{"formula": "Cl on O's site in amorphous In-Ga oxide (In:Ga = 1:2)", "case": "at an O site originally bonded to Ga at 1.83 Å, In at 2.06 Å, In at 2.15 Å, Fermi level at the conduction band minimum, against ½Cl2 and ½O2", "xc": "HSE06 (relaxed in HSE06)", "remark": "a learned potential made the glass; not checked against measurements; one site in one model", "energy of formation for charge state +1 [eV]": 2.35, "energy of formation for charge state -1 [eV]": 2.96}
{"formula": "TaHCp2 adsorbed on Si-terminated TaSi2(10-12)", "xc": "r2SCAN+rVV10//rev-vdW-DF2", "remark": "the same calculation in rev-vdW-DF2 missed its lab check", "reaction energy of formation from solid tantalum, gaseous CH₄ and gaseous H₂ [eV]": 10.53}
{"formula": "Ti(CH₃)Br₃ adsorbate on Al-terminated γ-TiAl (110)", "xc": "optB88-vdW//rev-vdW-DF2", "remark": "the same calculation in rev-vdW-DF2 missed its lab check", "formation energy (reference phases: Ti(s), HBr(g), CH₄(g), H₂(g)) [eV]": -5.58}
{"formula": "F_i defect in amorphous In-Ga-Zn oxide, cation ratio In:Ga:Zn = 2:2:1", "case": "at a site where it rests at charge -1 as a fluoride ion, with F bonded to Zn at 2.01 Å, In at 2.24 Å, In at 2.27 Å, Fermi level at the conduction band minimum, against ½F2", "xc": "HSE06 (relaxed in HSE06)", "remark": "a learned potential made the glass; not checked against measurements; one site in one model", "energy of formation for charge state -1 [eV]": -3.81}
{"formula": "Al(CH₃CH(CH₂)CH₃)Cl(ads) on Al₃Ta(110) (Al-terminated)", "xc": "r2SCAN+rVV10//rev-vdW-DF2", "remark": "the same calculation in rev-vdW-DF2 missed its lab check", "formation energy (reference phases: Al(s), CH₄(g), HCl(g), H₂(g)) [eV]": 0.54}
{"formula": "MoI adsorbate on Mo₃Si(110), Si-terminated", "xc": "optB88-vdW//rev-vdW-DF2", "remark": "the same calculation in rev-vdW-DF2 missed its lab check", "reaction energy of formation from solid molybdenum, gaseous HI and gaseous H₂ [eV]": -1.04}
{"formula": "Ni(CH3CH(CH3)NCHCHNC(CH3)CH3)(iPr-dad) adsorbed on Ni/Si-terminated NiSi(111)", "case": "iPr-dad: 1,4-diisopropyl-1,4-diazabutadiene", "xc": "rev-vdW-DF2", "remark": "this method missed its lab check", "formation energy (reference phases: Ni(s), CH₄(g), NH₃(g), H₂(g)) [eV]": 11.97}
{"formula": "F interstitial in amorphous In-Ga-O (In:Ga = 1:1)", "case": "at a site where it rests at charge -1 as a fluoride ion, with F bonded to Ga at 1.82 Å, In at 2.42 Å, Fermi level at the conduction band minimum, against ½F2", "xc": "r²SCAN", "remark": "a learned potential made the glass; not checked against measurements; one site in one model; includes a lasting rearrangement of the glass", "energy of formation for charge state -1 [eV]": -3.14}
{"formula": "adsorbed SiICH₂CHCH₂ on Co/Si-terminated CoSi₂(110)", "xc": "rev-vdW-DF2", "remark": "this method missed its lab check; the surface itself rearranges", "formation energy ΔEf with respect to gaseous CH₄, SiH₄, HI and H₂ [eV]": 0.32}
{"formula": "H_i near the HfO₂/SiO₂/Si₀.₇₅Ge₀.₂₅(001) interface (Si₀.₇₅Ge₀.₂₅ strained to Si)", "case": "0.7 Å into the amorphous SiO2 from interface 4, the lower (001) face of Si0.75Ge0.25 against SiO2, bonded to 1 O at charge +1, bonded to 1 Si at charge -1, Fermi level at the VBM of Si0.75Ge0.25, against H2 molecules", "xc": "HISS", "remark": "one site in one model; the defect moves or rebonds away from this site; not checked against measurements", "formation energy for a defect charge of 0 [eV]": 1.43}
{"formula": "adsorbed H atom on Cl-precovered Ir(111), Cl precoverage 6.8 × 10¹⁴ cm⁻²", "case": "1.03 nm² cell", "xc": "rev-vdW-DF2", "remark": "this method missed its lab check on clean surfaces", "E_f [reference species: H₂(g)] [eV]": -0.46, "adsorption energy penalty vs. the clean surface (positive = weaker binding) [eV]": 0.04}
{"formula": "O vacancy near the Si(001)/SiO₂ boundary (model no. 2)", "case": "0.2 Å into the amorphous SiO2 from interface 1, at a site bonded to 2 Si, Fermi level at the VBM of Si, against O2 molecules", "xc": "r²SCAN", "remark": "one site in one model; not checked against measurements", "formation energy for a defect charge of +1 [eV]": 7.57, "formation energy for a defect charge of 0 [eV]": 5.31}
{"formula": "PF₂O/Ru(0001)", "xc": "RPBE//rev-vdW-DF2", "remark": "the same calculation in rev-vdW-DF2 missed its lab check", "formation energy ΔEf with respect to gaseous H₂O, PH₃, HF and H₂ [eV]": -1.99}
{"formula": "atomic Si adsorbed on Si-terminated tetragonal MoSi2(112) precovered with 16.9 Si per nm²", "case": "1.24 nm² cell", "xc": "optB88-vdW//rev-vdW-DF2", "remark": "the same calculation in rev-vdW-DF2 missed its lab check on clean surfaces; the surface itself rearranges; the layer rearranges into a lower form than its reference", "formation energy (reference species: SiH₄(g), H₂(g)) [eV]": -0.04, "adsorption energy penalty vs. the clean surface (positive = weaker binding) [eV]": -0.02}
{"formula": "Mo(CH₂CHCH₂)/Mo(321)", "xc": "r2SCAN+rVV10//rev-vdW-DF2", "remark": "the same calculation in rev-vdW-DF2 missed its lab check", "reaction energy of formation from solid molybdenum, gaseous CH₄ and gaseous H₂ [eV]": 1.69}
{"formula": "CCN adsorbate on NiSi₂(111), Si-terminated", "xc": "RPBE//rev-vdW-DF2", "remark": "the same calculation in rev-vdW-DF2 missed its lab check", "energy of formation from CH₄(g), NH₃(g) and H₂(g) [eV]": 5.30}